DFT results

InGa5TeSe5, neutral Se vacancy (site 1 of 5) in a sheet, 36 atoms per supercell, pure elements as reference
functional: PBEsol
E_f: 2.42 eV

ScAg2Zn (space group P4mm), neutral Sc vacancy, 32-atom cell, from the pure elements
functional: PET-MAD-S 1.6 (machine-learned potential)
E_f: 1.97 eV

hexagonal Hf2CSi (space group No. 194), neutral Hf vacancy, 32 atoms per supercell, pure elements as reference
functional: r²SCAN
remark: doubtful: it includes the strain energy of another functional's geometry
E_f: 4.88 eV

monoclinic ordered Cd0.5Hg0.25Zn0.25Te (space group No. 6), neutral Hg vacancy, 32 atoms per supercell, pure elements as reference
functional: LDA
remark: doubtful: it includes the strain energy of another functional's geometry
E_f: 2.01 eV

orthorhombic Nb6WIr (space group No. 38), neutral H interstitial, 32 atoms per supercell, pure elements as reference
functional: r²SCAN
E_f: -0.13 eV

MnC6N6H8O2 (space group C2/m), neutral O vacancy, 46-atom cell, from the pure elements
functional: r²SCAN+rVV10
E_f: 1.99 eV

rhombohedral Sr2Pt6BP (space group No. 166), neutral Sr vacancy, 30 atoms per supercell, pure elements as reference
functional: AM05
remark: doubtful: it includes the strain energy of another functional's geometry
E_f: 4.05 eV

monoclinic Si5C (space group No. 10), neutral Si self-interstitial, 24-atom host supercell, Si-rich regime
functional: HSE06
remark: doubtful: it includes the strain energy of another functional's geometry
E_f: 1.40 eV